First-principles data

[r²SCAN] Sc2BiAlO6 (R3): formation energy = -3.02 eV atom⁻¹
[PET-OMAD-S (machine-learned potential)] orthorhombic Ti-Ta-Al compound TiTaAl6 (Cmmm), -1.5% biaxial strain parallel to (010): atomic volume = 15.2 Å³/atom